DFT results

Mg(cyanogen)[Pt(CN)4]; our DFT code (PBE-D4); binding of SO2 55.4 kJ/mol; binding of N2O 29.1 kJ/mol; density 1.37 g/cm³; largest sphere that passes 4.1 Å
In5AgS8 in F-43m, (110) slab; learned potential, on a structure that it relaxed and DFT didn't; adsorption energy of CO by a learned potential, on a structure that it relaxed and DFT didn't -0.57 eV
Ni3TiS5 in P3m1, (0001) surface, no spin; PBE; surface energy 0.02 J/m2
Hf2CS2 in R3m, spin-restricted; r2SCAN+rVV10; formation energy -1.20 eV/atom
PbGaBaH in P3m1, (0001) slab; r2SCAN+rVV10; surface energy 0.83 J/m2
CoRhO4H2 in Cm, spin-restricted; r2SCAN+rVV10; density 5.64 g/cm³; cohesive energy 4.49 eV/atom
BaNiSn3 in I4mm, (100) surface, no spin; r2SCAN+rVV10; work function 3.68 eV
Lu2Te3 in R-3; r2SCAN+rVV10; formation energy -1.54 eV/atom
La3CuGaS7 in P63; r2SCANh; density 4.71 g/cm³
Al3Ra in Cmcm, interstitial H (H_i); r2SCAN; binding energy of one added H atom 0.57 eV; volume that one added H atom takes up -1.3 Å³; change of the cell's net moment with one H atom added 0.90 μB
NaHf4OsBi2 in I4/mcm, (110) surface, another cut; r2SCAN; surface energy 0.70 J/m2
crystal of InP strained to +0.6% and doped with 1×10¹³ cadmium atoms per cubic centimeter; VASP (r2SCAN) (remark: the next with an even envelope); splitting to the next level 28.2 meV
WBeN2 in P63mc; r2SCAN; shear modulus 195 GPa; Young's modulus 483 GPa
Zn-doped GaAs (10^17.4 cm⁻³) grown at 400 °C with an anion share of 0.7; VASP (PBEsol) (remark: in holes, at the solubility limit); log10 of the doping limit per cm³ 20.35
magnesium monoiodide in P-3m1; r2SCAN+rVV10; calculated band gap 1.29 eV
cubic perovskite cesium magnesium chloride in Pm-3m; r2SCAN+rVV10; hole self-trapping energy 0.69 eV; depth of the self-trapped hole's level 2.44 eV; hole hopping barrier 0.19 eV